DFT results

* Ba₃Nb₂VO₉ (space group P3̄m1, No. 164), for T = 600 K: r2SCAN+U phonon thermal conductivity in the a direction inside one 100 nm grain 2.9 W/mK, single-grain lattice thermal conductivity κl (b axis, 100 nm grain) 2.9 W/mK, c-axis lattice thermal conductivity of a single 100 nm grain 2.7 W/mK
* Pt2GeO6 (space group C2/m), at 600 K: r2SCAN+rVV10 phonon thermal conductivity in the a direction inside one 100 nm grain 9.4 W/mK, single-grain lattice thermal conductivity κl (b axis, 100 nm grain) 29 W/mK, c-axis lattice thermal conductivity of a single 100 nm grain 7.6 W/mK
* AlSiS (space group R-3m), at 600 K: r2SCAN+rVV10 phonon thermal conductivity in the a direction inside one 100 nm grain 12 W/mK, single-grain lattice thermal conductivity κl (b axis, 100 nm grain) 12 W/mK, c-axis lattice thermal conductivity of a single 100 nm grain 0.88 W/mK
* Cu₂CdGeS₄ (space group I4̄2m, No. 121), for T = 300 K: r2SCAN phonon thermal conductivity in the a direction inside one 100 nm grain 2.6 W/mK, single-grain lattice thermal conductivity κl (b axis, 100 nm grain) 2.6 W/mK, c-axis lattice thermal conductivity of a single 100 nm grain 1.9 W/mK
* CdSnGeAsP (space group P1, No. 1), for T = 600 K: r2SCAN phonon thermal conductivity in the a direction inside one 100 nm grain 1.2 W/mK, single-grain lattice thermal conductivity κl (b axis, 100 nm grain) 1.1 W/mK, c-axis lattice thermal conductivity of a single 100 nm grain 0.82 W/mK
* CdMn₃Br₈ (space group R3̄m, No. 166), for T = 300 K: r2SCAN+U+rVV10 phonon thermal conductivity in the a direction inside one 100 nm grain 2.0 W/mK, single-grain lattice thermal conductivity κl (b axis, 100 nm grain) 2.0 W/mK, c-axis lattice thermal conductivity of a single 100 nm grain 0.47 W/mK
* MgZrO3 (space group R3c), at 300 K: r2SCAN phonon thermal conductivity in the a direction inside one 100 nm grain 6.2 W/mK, single-grain lattice thermal conductivity κl (b axis, 100 nm grain) 6.2 W/mK, c-axis lattice thermal conductivity of a single 100 nm grain 6.7 W/mK
* NbS₂Br₂ (space group P1̄, No. 2), for T = 300 K: r2SCAN+rVV10 phonon thermal conductivity in the a direction inside one 100 nm grain 4.8 W/mK, single-grain lattice thermal conductivity κl (b axis, 100 nm grain) 4.8 W/mK, c-axis lattice thermal conductivity of a single 100 nm grain 1.2 W/mK
* BaCa2MgSi2O8 (space group P-3), at 300 K: r2SCAN phonon thermal conductivity in the a direction inside one 100 nm grain 2.5 W/mK, single-grain lattice thermal conductivity κl (b axis, 100 nm grain) 2.5 W/mK, c-axis lattice thermal conductivity of a single 100 nm grain 3.1 W/mK
* CuPt₂S₄ (space group P2/m, No. 10), for T = 600 K: r2SCAN phonon thermal conductivity in the a direction inside one 100 nm grain 3.1 W/mK, single-grain lattice thermal conductivity κl (b axis, 100 nm grain) 3.0 W/mK, c-axis lattice thermal conductivity of a single 100 nm grain 2.3 W/mK
* GaAl₄P₅ (space group Imm2, No. 44), for T = 600 K: r2SCAN phonon thermal conductivity in the a direction inside one 100 nm grain 13 W/mK, single-grain lattice thermal conductivity κl (b axis, 100 nm grain) 6.4 W/mK, c-axis lattice thermal conductivity of a single 100 nm grain 8.4 W/mK
* PrHo₃S₆ (space group P2₁/m, No. 11), for T = 600 K: r2SCAN phonon thermal conductivity in the a direction inside one 100 nm grain 1.1 W/mK, single-grain lattice thermal conductivity κl (b axis, 100 nm grain) 1.9 W/mK, c-axis lattice thermal conductivity of a single 100 nm grain 1.4 W/mK